Calculated properties

When amorphous silicon magnesium boron oxynitride (Si₀.₅₃Mg₀.₃₉B₀.₀₈O₁.₀₁N₀.₃₇₃) is calculated with r2SCAN meta-GGA (remark: a learned potential made the glass), the low-frequency dielectric constant is 7.44.

We ran r2SCAN meta-GGA on amorphous aluminum scandium zirconium oxynitride (Al₀.₈₈Sc₀.₀₆Zr₀.₀₆O₀.₉₄₉N₀.₃₈₈) (remark: a learned potential made the glass) and found that its low-frequency dielectric constant is 10.4.

When amorphous In81Zn19 oxide is calculated with r2SCAN meta-GGA (remark: a learned potential made the glass), the low-frequency dielectric constant is 15.8.

We ran r2SCAN meta-GGA on a-La₀.₅₇Sr₀.₄₃Ox (remark: a learned potential made the glass) and found that its low-frequency dielectric constant is 19.8.